Computed values

Task: estimate the HSE06 result for the Ti2Hf3C2N3 (010) surface (Imm2) (4.5 Å film) (remark: doubtful).
Answer: density of states within about 0.2 eV of the Fermi level 0.216 states/eV per atom

Q: What does HSE06 give for the Cu2Pt2Co (11-20) surface (R3m) (8.0 Å film)?
A: The calculated band gap is 0.00 eV.

Q: What does PET-OMat-S (machine-learned potential) give for Co substituting for Pt (4-fold site) in Sr2MnPt3Si4 (C222) (1 in 9)?
A: The substitution energy is 1.34 eV.

Task: estimate the HSE12s result for a neutral Cu vacancy in PdNiCu (I4mm) (27-atom cell).
Answer: density of states within about 0.4 eV of the Fermi level 0.256 states/eV per atom, spin polarisation near the Fermi level -9.96 % and largest spin moment on one atom 1.012 μB